First-principles data

Se3TeTiW, two-dimensional crystal by MACE-MPA-0 (machine-learned potential) => enthalpy of formation -0.7 eV per atom
C15 Al2Y, Lu_Y defect, 1 of 8 replaced by rev-vdW-DF2 (remark: doubtful) => N(E) within ~0.4 eV of E_F 0.496 states/eV per atom
SSeV (P63mc, hexagonal), As_S defect, 1 of 8 replaced by PBE+D3(BJ) => a 3.212 Å, c-axis lattice parameter 11.79 Å, average nearest-neighbor distance at the 3-coordinate dopant site 2.488 Å, lattice volume change on a per-atom basis -0.055 %
Al2PAs (P3m1), (11-20) surface, 11.8 Å film by DFT-PBEsol => ionization potential 5.5 eV
gamma-Ge3N4 (Fd-3m, cubic), neutral V_N defect, 28-site supercell by DFT-PBE => theoretical largest E_g near the Fermi energy 0.805 eV, theoretical ε(lowest unoccupied) − ε(highest occupied) 0.000 eV
FeCo2 (P-6m2), (11-20) surface, 6.1 Å film by DFT-PBEsol => avg. NN distance r_NN 2.373 Å, separation of the film's two opposite outermost atomic planes 5.008 Å, shortest nearest-neighbor distance 2.330 Å
wurtzite AlAs, neutral O_i defect, 36-site supercell by PBE0 => theoretical largest E_g near the Fermi energy 3.017 eV, theoretical ε(lowest unoccupied) − ε(highest occupied) 3.017 eV; vs experimental value: undoped AlAs (cubic, F-43m): band gap = 2.16 eV (indirect)
AlInS3 (10-10) surface (P63/mmc, hexagonal), film 10.2 angstroms in thickness by DFT-PBEsol => electron affinity (EA) 4.7 eV
2H-Se2W (P63/mmc, hexagonal), neutral W_Se defect, 24-site supercell by rev-vdW-DF2 (remark: doubtful) => total magnetic moment per cell 0.101 μ_B, highest spin moment of any atom 0.069 μ_B
MgN2Si, thin (110)-oriented layer, approximately 10 Å thick, indexed in the ordered unit cell, with Hg on the outermost Mg sites by DFT (LDA) => theoretical E_gap 2.3 eV
O4WZn (0 0 1) surface (P2/c, monoclinic), film 5.0 angstroms in thickness by DFT-PBE => ionization potential 7.8 eV
S2Zr, two-dimensional crystal, at an in-plane biaxial strain of +1% by hybrid DFT (HSE06) => theoretical largest E_g near the Fermi energy 2.144 eV, theoretical ε(lowest unoccupied) − ε(highest occupied) 2.144 eV
Al2LiNaS4 (11-20) surface (P3m1, trigonal), film 7.7 angstroms in thickness by DFT-PBE => electron affinity (EA) 3.4 eV
GeSe4Sn, two-dimensional crystal by PBE+D3(BJ) => ionization potential 5.7 eV
GeHf2N4 (Imma, orthorhombic) by DFT (r2SCAN) (remark: doubtful: the cell and its end members may not have kept one structure) => enthalpy of mixing ΔH_mix from the Fd-3m end members Ge3N4 and Hf3N4 169.1 meV atom⁻¹
zinc-blende GaSb (1 1 0) surface (F-43m, cubic), film 4.4 angstroms in thickness by DFT-PBEsol (remark: doubtful: it includes the strain energy of another functional's geometry) => specific surface energy 0.5 J m⁻²